Q: What does PBEsol give for RbZnP (P63/mmc, No. 194)?
A: The ΔEf is -0.42 eV/atom.

Q: What does SevenNet-l3i5 (machine-learned potential) give for Au4BP (P4/mmm, No. 123)?
A: The ΔEf is 0.43 eV/atom.

Q: What does LDA give for A15 Mo3Sn (Pm-3n, No. 223)?
A: The ΔEf is 0.01 eV/atom.

Q: What does rVV10 give for ordered Zn0.5Cd0.5AlI4 (P1, No. 1)?
A: The ΔEf is -0.91 eV/atom.

Q: What does r2SCAN+D3(BJ) give for Fr2RbBiH2F4 (I4/mmm)?
A: The ΔEf is -1.87 eV/atom.

Task: estimate the PBEsol result for ordered Al0.75In0.25P0.25As0.25Sb0.5 (Cm, No. 8).
Answer: ΔEf -0.19 eV/atom

Q: What does SCAN give for Zn2Ni3As (R-3m, No. 166) (remark: doubtful: it includes the strain energy of another functional's geometry)?
A: The ΔEf is -0.18 eV/atom.

Task: estimate the PBEsol result for Ti6AgTe2 (P-62m, No. 189).
Answer: ΔEf -0.30 eV/atom

Task: estimate the HSE06 result for ordered Cd0.5Hg0.5Se0.25Te0.75 (R3m, No. 160).
Answer: ΔEf -0.45 eV/atom

Task: estimate the HSE06 result for Y2RuAl (P4/mmm, No. 123).
Answer: ΔEf -0.52 eV/atom

Q: What does r2SCAN give for ZnTlAlS3Te (P1, No. 1)?
A: The ΔEf is -0.70 eV/atom.

Task: estimate the PET-OMAD-S (machine-learned potential) result for CaMg3 (Fm-3m, No. 225).
Answer: ΔEf -0.06 eV/atom

Q: What does OFR2 give for Mg2RuIn3 (R-3m)?
A: The ΔEf is -0.01 eV/atom.

Q: What does LDA give for ordered Mg0.5Hg0.25Zn0.25Te (Pmm2, No. 25)?
A: The ΔEf is -0.54 eV/atom.

Task: estimate the LDA result for Zn3SSe2 (Cc, No. 9) (remark: doubtful: it includes the strain energy of another functional's geometry).
Answer: ΔEf -0.76 eV/atom

Q: What does PET-OMat-S (machine-learned potential) give for YScIn2N4 (P-42m, No. 111)?
A: The ΔEf is -0.76 eV/atom.